DFT results

| crystal | symmetry | theory | CsF2–RbF2 mixing energy (I4/mmm endmembers as reference) [meV atom⁻¹] |
|---|---|---|---|
| CsRb3F8 | No. 71 | r2SCAN+SOC | 4.972 |